Computed values

F on O's site in amorphous InGaZnO4 of low density (4.75 g/cm³), at an O site originally bonded to Ga at 1.83 Å, Zn at 2.00 Å, In at 2.06 Å, Fermi level at the conduction band minimum, against ½F2 and ½O2 / HSE06 (relaxed in HSE06) (remark: a learned potential made the glass; not checked against measurements; one site in one model; includes a lasting rearrangement of the glass) / E^f (q = -1) -0.16 eV
clean Cu(111), reaction [C2H5O]* + Ru(EtCp)2 → EtCp* + [C2H5O]Ru(EtCp) (Ru(EtCp)2 = bis(ethylcyclopentadienyl)ruthenium) at a full inhibitor layer of ethanol (bound by EtOH → C2H5O* + ½ H2; 4.7 per nm²), surface cell area 1.48 nm², p = 10 Pa / transition-state theory on optB88-vdW//r2SCAN+rVV10 (remark: not checked against measurements; from a constrained structure, not a true saddle; with estimated vibrations) / log10(net TOF / s⁻¹) at 150 °C, without competing reactions -21.0 / log10(net TOF / s⁻¹) at 250 °C, without competing reactions -16.3 / log10(net TOF / s⁻¹) at 350 °C, without competing reactions -13.2
Cl atom loss from gaseous RuCl2(CO)3 to form RuCl(CO)3 / PBE0-D3(BJ)//ωB97X-D3(BJ) (remark: not checked against measurements) / dissociation energy at 0 K 2.98 eV
CH4* → CH3* + H* step on an Rh(111) surface pre-dosed with 7.9 CH3 per nm², 1.01 nm² surface supercell / harmonic transition-state theory on optB88-vdW//rev-vdW-DF2 (remark: the same calculation in rev-vdW-DF2 missed its lab check on clean surfaces' barriers; the layer rearranges into a higher form than its reference, and a lower one may exist; the barrier may be too high, as the path starts above the reactants' lowest state; the search may have missed a lower arrangement of the layer) / log10(k_rev/s⁻¹) at 300 °C, per site at unit coverages 10.0
gaseous MoCp2(OMe)2⁻, rearranged, anion of: bis(cyclopentadienyl)dimethoxomolybdenum / ωB97M-V//ωB97X-D3(BJ) (remark: a ground state's spin is unsure) / multiplicity of the electronic ground state 4
amorphous-phase Si4O5N2, one Kr atom, energetically preferred site in one glass model, centered 3.15 Å from the nearest atom of the unperturbed network, closest approach Kr–O at 3.20 Å / r2SCAN on r2SCAN+rVV10 geometries (remark: not checked against measurements; a learned potential made the glass) / incorporation energy relative to the isolated gas species (negative if bound) 0.00 eV
V_O with added S near the a-SiO2/a-InGaZnO4 interface, 0.8 Å deep in a-InGaZnO4, measured from interface 1 / DFT-HSE06 (remark: one site in one model; a lower structure may be missing; includes a wider rearrangement of the stack; an unsure charge correction; not checked against measurements) / passivation reaction energy (negative if exothermic) exchanging atoms with orthorhombic S8 (Fermi level at mid-gap of amorphous InGaZnO4) -0.18 eV / passivation reaction energy ΔE (reactant H2S, product H2, negative if exothermic), EF at amorphous InGaZnO4 midgap 0.25 eV
polar o-phase (Pca21) ZrO2 (001) film with 6 layers of metal ions and vacuum on both sides, 1 by 2 cell, polar axis c, positive face takes up 1 OH⁻ and negative face an equal number of H⁺ per 53 Å² cell / r2SCAN on r2SCAN+rVV10 geometries (remark: not checked against measurements; includes the effect of the field from its faces' net charge) / slab energy in excess of the bulk crystal and free H2O at 0 K, divided by the total area of both surfaces 1.447 J/m2 / ΔE vs. bulk m-phase (P21/c) and free H2O at 0 K 451.8 meV per cation